DFT results

Formula & Space group & Method & Electronic DOS in a window of about ±0.4 eV centered on the Fermi energy [states/eV per atom] \\
\hline
tetragonal Ba2Ta5O9 & P4/mmm & HSE06 & 0.100 \\